Computed values

We ran r2SCAN+U on the (110) face of V2SiO4 (space group Fd-3m) (terminated by half a layer of V, with O beneath) and found that its m_loc of the uppermost V sites is 1.61 Bohr magnetons. We ran r2SCAN with HSE06 band edges on Li_Mg in Mg2HgZnS4 (space group I-42m) (remark: further charges may be stable) and found that its (+/-) charge transition level above the VBM is 0.66 eV and its (+/-) charge transition level below the CBM is 2.13 eV. We ran r2SCAN+rVV10 with HSE06 band edges on Sn_In in In7GaP8 (space group F-43m) (4a site (0, 0, 0), most favorable growth conditions for the defect) and found that its formation energy (E_F = E_g/2) is -0.14 eV. When Hf_Ca in SrCa3Hf4O12 (space group Pm) (Wyckoff position 1a (0.48, 0, 0.51)) is calculated with r2SCAN with HSE06 band edges (remark: further charges may be stable), the luminescence band width at room temperature for capture of a hole by the defect with charge +1 is 0.68 eV. We ran r2SCAN+rVV10 on the (010) surface of Rb2AgNbS4 (space group Fddd) (ending in 2 S over Rb2AgNb) and found that its vertical relaxation of surface sulfur (negative towards the centre of the slab) is -0.22 Å. When the (100) face of BaMnS2 (space group Cmcm) (BaMnS2-terminated, with BaMnS2 beneath) is calculated with r2SCAN+rVV10, the vertical relaxation of surface manganese (negative towards the centre of the slab) is -0.57 Å, the vertical relaxation of surface sulfur (negative towards the centre of the slab) is 0.09 Å and the vertical relaxation of surface barium (negative towards the centre of the slab) is -0.14 Å. When the (101) face of Ti2NiP5 (space group Pnma) (Ni-terminated, with 2 P beneath) is calculated with r²SCAN, the average surface stress (f_xx + f_yy)/2 (positive in tension) is 1.6 N/m. When Fe and Ga on each other's sites in Co2FeGa (space group Fm-3m) (charge: 0) is calculated with r²SCAN, the defect formation energy E_form of a closely spaced antisite pair is 0.58 eV. We ran r²SCAN on the (010) face of SrCaCu(PO4)2 (space group P-1) (terminated by O (out of SrO), with PO (out of CaPO2), O, CaO (out of CaPO2), O, Sr (out of SrO) and Cu beneath) and found that its specific surface energy is 0.95 J/m2. When Mg_Al in theta-Al2O3 (4i position, fractional coordinates 0.34, 0, 0.18) is calculated with r2SCAN with HSE06 band edges (remark: further charges may be stable), the E_ZPL (electron capture, initial charge 0) is 5.11 eV, the Franck–Condon shift for electron capture at charge 0 is 1.31 eV, the average phonon energy ⟨ħω⟩ for electron trapping at a defect of charge 0 is 77 meV, the lower bound on the HR factor for electron capture at charge 0 is 17.1, the classical NMP barrier (e⁻ capture, initial charge state 0) is 2.76 eV and the peak photon energy emitted if electron capture by the 0 charge state is radiative is 3.80 eV. We ran r²SCAN on the (10-11) face of WMo3 (space group R-3m) (WMo-terminated, with 2 Mo beneath) and found that its workfunction is 4.21 eV. When the (01-12) face of NiCu (space group R-3m) (terminated by 0.5 Cu (out of NiCu), with NiCu0.5 (out of NiCu) and NiCu beneath) is calculated with r²SCAN, the workfunction is 4.58 eV.